Computed values

Calculations on Zr_Hf in Hf₄Co₇Ge₆ [No. 229] (site fraction 1/8) with DFT (PBEsol) yield an electronic density of states near the Fermi level (within about 0.4 eV) of 0.520 states/eV per atom.